Calculated properties

Br₅Ce₂ in P2₁/m was studied in r2SCAN+U, where its opposite-spin valence band edge below the VBM equals 3.18 eV and its onset of opposite-spin states above the bottom of the conduction band equals 0.35 eV.
Within DFT-r2SCAN, Er₂Re₃Si₅ in P4/mnc is found to have a PDOS(EF) of erbium 5d orbitals per eV per atom of Er of 0.35, a PDOS(EF) of rhenium 5d orbitals per eV per atom of Re of 0.64 and a PDOS(EF) of silicon 3p orbitals per eV per atom of Si of 0.13.
C₂Hf₄InSe in P-6m2 was studied in DFT-r2SCAN, where its G equals 111 GPa, its Young's modulus equals 268 GPa, its lateral contraction ratio ν equals 0.20, its density equals 11.6 g/cm3, its inverse volume compressibility equals 151 GPa and its universal elastic anisotropy (AU) equals 0.01.
Experimentally, F6MnZn (R-3) has a saturation moment per atom of 0.359 μB (LiSbF6 type, 4.2 K, magnetization vs 1/H). Within r2SCAN+U, F₆MnZn in R-3 is found to have a volume magnetization μ0M of 0.37 T.
Within DFT-r2SCAN, Rh₂Sc₂Zn in Immm is found to have a Vzz at the Zn nucleus of 9.86 ×10²¹ V/m², a zinc electric field gradient (EFG) asymmetry parameter of 0.49, a magnitude of CQ(Zn) of 29.1 MHz and a highest Zn NQR frequency of 8.37 MHz.
AgRbSe in P-6m2 was studied in r2SCAN+rVV10, where its E_above_hull equals 9 meV/atom, its cohesive energy equals 3.03 eV atom⁻¹ and its density equals 5.20 g/cm3.
Ag₅Br₄F in R3m was studied in r2SCAN with spin–orbit coupling, where its VB spin splitting equals 0.00 meV and its conduction band spin-splitting energy equals 0.00 meV.
NSSn in P2₁/c was studied in r2SCAN+rVV10, where its N–N nearest-neighbor distance equals 1.10 angstrom and its shortest Sn–S bond length equals 2.55 angstrom.
Within r2SCAN+rVV10, ordered LaSe₀.₇₅S₀.₂₅ in Cmmm is found to have a ΔHf of -2.3 eV atom⁻¹.
Within DFT-r2SCAN, AmLiSe₂ in R-3m is found to have a ΔHf of -1.7 eV atom⁻¹.
Ca₇Mn₅O₂₂SrTi₃ in P1 was studied in r2SCAN+U, where its volume magnetization μ0M equals 0.078 T.
Ca₂In₈Mg in P4/mmm was studied in DFT-r2SCAN, where its cell volume per atom equals 26 Å^3/atom.
Rb₃S₈U₃V in R-3m was studied in r2SCAN+rVV10, where its DOS at EF with SOC equals 0.27 per eV per atom.
HfRuZr₄ in C2/m was studied in DFT-r2SCAN, where its magnitude of CQ(Ru) equals 68.3 MHz and its highest Ru NQR frequency equals 20.4 MHz.
BrCa₂ClH₂O₂ in P3m1 was studied in DFT-r2SCAN, where its per-atom electron population of the occupied Cl(3p) states equals 5.8 and its Cl 3p-band center vs. VBM (occupied states) equals -1.97 eV.
Within DFT-r2SCAN, AgCuLaZn₃ in P-6m2 is found to have an interband contribution to ε2 at 0.5 eV of 71, an interband contribution to ε2 at 0.75 eV of 59, an interband contribution to ε2 at 1 eV of 36, an interband contribution to ε2 at 1.25 eV of 25, an interband contribution to ε2 at 1.5 eV of 21 and an interband contribution to ε2 at 2 eV of 15.